First-principles data

In4 N3 P1 (P-43m)
functional: DFT (PBE)
mean atomic volume: 18.4 A^3/atom

Co1 Fe1 Re1 Ti1 (110) (P4mm), 4.2-Å-thick slab
functional: DFT-LDA
electron work function: 4.68 eV

Al3 As4 In2 Sb1 (Cm)
functional: HSE06 hybrid DFT
calculated widest gap in the density of states around EF: 0.905 eV
calculated energy separation between the highest filled and lowest empty states: 0.905 eV

Cu1 Ta1 (11-20) (R-3m), 5.5-Å-thick slab
functional: RPBE
remark: doubtful
electronic DOS in a window of about ±0.2 eV centered on the Fermi energy: 0.900 states/eV per atom

LaAgCu (P-6m2), (11-20) surface, 9.2 Å film
functional: DFT (PBE)
specific surface energy: 0.97 J m⁻²

GaAlP2 (R3m), Ge substituting for Al, 25% Ge
functional: DFT (PBE)
lattice constant a: 3.910 Å
cell length c: 19.07 Å
average of the 4 shortest interatomic distances from the doping site: 2.431 Å
relative change in volume per atom: 0.799 %

B2 Fe1 Ni1 (110) (Amm2), 6.2-Å-thick slab
functional: RPBE
electron work function: 5.07 eV

S1 Se1 W1 (P3m1), two-dimensional crystal, layer number N = 1
functional: r2SCAN+D3(BJ)
remark: doubtful
ionisation energy: 5.97 eV